r²SCAN+rVV10 predicts that P substituting for Se (site 2 of 4) in Zn7S3Se4 (space group R3m, rhombohedral) (1-in-12 replacement) has a ΔE_sub of 2.01 eV. GGA-PBEsol gives Sc substituting for Ta in Ti2TaRu4Al (space group R3m, rhombohedral) (1-in-4 replacement) a near-Fermi-level density of states (DOS, window half-width ≈ 0.4 eV) of 0.376 states/eV per atom. r2SCAN meta-GGA predicts that Zr substituting for Th in ThSnI6 (space group P-31c) (1 in 4) has a ΔE_sub of 1.85 eV. HSE06 hybrid DFT predicts that Ti3Nb3Ge2Si (space group P-62m, hexagonal) has a near-Fermi-level density of states (DOS, window half-width ≈ 0.2 eV) of 0.410 states/eV per atom. HSE06 hybrid DFT gives W substituting for Nb in ZrNbRuC (space group P-6m2, hexagonal) (1-in-8 replacement) a near-Fermi-level density of states (DOS, window half-width ≈ 0.4 eV) of 0.499 states/eV per atom. HISS gives the (010) surface of Ga2Al2NP3 (space group Cm, monoclinic) (5.5 Å thick layer) a computed energy gap of 1.59 eV. r2SCAN meta-GGA gives Mn substituting for Cu in Cu2FeSnS4 (space group I-42m) (1 in 8) (remark: not the ground state) a ΔE_sub of -0.41 eV. optB88-vdW gives Ir substituting for W (8-fold site) in W2As3 (space group C2/m) (1 in 12) (remark: doubtful: it includes the strain energy of another functional's geometry) a ΔE_sub of 0.17 eV. HISS gives the (10-10) surface of Sc3Pt2Sn3 (space group P-62m, hexagonal) (6.4 Å thick layer) a near-Fermi-level density of states (DOS, window half-width ≈ 0.2 eV) of 0.448 states/eV per atom. r²SCAN+SOC gives HfNbN (space group P4/nmm) a near-Fermi-level density of states (DOS, window half-width ≈ 0.4 eV) of 0.469 states/eV per atom. r²SCAN+rVV10+SOC gives Ag5In (space group R3m, rhombohedral) (remark: doubtful) a near-Fermi-level density of states (DOS, window half-width ≈ 0.4 eV) of 0.238 states/eV per atom. MACE-MPA-0+D3(BJ) (machine-learned potential) predicts that MnS2O6F2 (space group P-3, trigonal) has a lowest ω_opt(Γ) (< 0 if imaginary) of 78.84 cm⁻¹. DD-RSH-CAM gives the neutral Mn vacancy in Rb3MnH5 (space group I4/mcm, tetragonal) (36-atom host supercell) (remark: not the ground state; doubtful: the cell, or its vacuum, may be too small for this result) a computed widest gap in the density of states around EF of 4.319 eV and a computed E_LUMO − E_HOMO of 4.319 eV. optB88-vdW gives Hg substituting for Zn in Ba2ZnAl2 (space group C2/m, monoclinic) (1-in-7 replacement) a near-Fermi-level density of states (DOS, window half-width ≈ 0.4 eV) of 0.731 states/eV per atom. EAM (force field) gives the (001) surface of Fe4PdNi7 (space group P-1) (12.3 Å film) a γ_surf of 1.55 J/m^2. vdW-DF2 predicts that the (010) surface of Y6C2PS3 (space group C2/m, monoclinic) (5.6 Å thick layer) has a computed energy gap of 0.00 eV. GGA-PBEsol predicts that LaPt3B (space group Pm, monoclinic) has a near-Fermi-level density of states (DOS, window half-width ≈ 0.4 eV) of 0.181 states/eV per atom. HSE12 gives LaAlTaNbO8 (space group P2, monoclinic) (remark: doubtful) a hole effective mass mh* harmonically averaged over directions of 1.209 m_e. GGA-PBEsol predicts that the (110) surface of MnFe2CoNi2 (space group P4/mmm, tetragonal) (6.9 Å thick layer) (remark: doubtful) has a near-Fermi-level density of states (DOS, window half-width ≈ 0.2 eV) of 1.064 states/eV per atom and a maximum local spin moment of 3.824 μ_B. rMS-RPBEl predicts that the (100) surface of BaH2TeO2F4 (space group Pmn2_1, orthorhombic) (8.2 Å thick layer) (remark: doubtful: it includes the strain energy of another functional's geometry) has a γ_surf of 0.06 J/m^2. GGA-PBEsol gives the neutral Cs vacancy in CsSnSb (space group C2/m, monoclinic) (36-atom host supercell) a near-Fermi-level density of states (DOS, window half-width ≈ 0.4 eV) of 0.224 states/eV per atom. GGA-PBEsol gives Cs2KI3 (space group P-3m1, trigonal) a lowest ω_opt(Γ) (< 0 if imaginary) of 34.21 cm⁻¹. PBEsol+SOC gives a (001) film of MgY2Se3 (about 9 Å thick (on the ordered crystal's own axes), with Dy for the outermost Y) a magnetic moment per atom of 1.44 Bohr magnetons per atom. PET-OMat-S (machine-learned potential) predicts that the (11-20) surface of InAl3N2As2 (space group P3m1, trigonal) (3.6 Å thick layer) has a γ_surf of 0.31 J/m^2. r²SCAN+rVV10 predicts that Mg4As3 (space group I-43d, cubic) has a near-Fermi-level density of states (DOS, window half-width ≈ 0.4 eV) of 0.487 states/eV per atom. r²SCAN+D3(BJ) gives Sb2STe2 (space group R-3m, rhombohedral) a volume per atom of 29.8 Å³/atom. GGA-PBEsol gives C substituting for O (5-fold site) in Ti4O5 (space group I4/m, tetragonal) (20% C doping) a near-Fermi-level density of states (DOS, window half-width ≈ 0.4 eV) of 0.349 states/eV per atom. HSE06 hybrid DFT gives the (11-20) surface of TiTa2Ru4Al (space group R-3m, rhombohedral) (10.9 Å thick layer) a vacuum work function of 4.70 eV. HSE06 hybrid DFT predicts that a neutral Y antisite on the Ir site (4-fold site) in Y4Ir7Ge6 (space group Im-3m, cubic) (34-atom host supercell) has a near-Fermi-level density of states (DOS, window half-width ≈ 0.4 eV) of 0.253 states/eV per atom. PBEsol+DMFT gives A-site-ordered perovskite AgCu3V4O12 a largest local d moment surviving at long times in the paramagnet of 0.613 μ_B and a maximum short-time (τ = 0) d-shell moment of 1.553 μ_B. TASK gives W2SSe2Te (space group P3m1, trigonal) a computed widest gap in the density of states around EF of 0.632 eV and a computed E_LUMO − E_HOMO of 0.632 eV. GGA-PBEsol predicts that a neutral Si antisite on the Pd site in Ba2Pd6SiAs (space group R-3m, rhombohedral) (supercell size: 30 atoms, reference: pure elements) has a formation energy of 0.75 eV.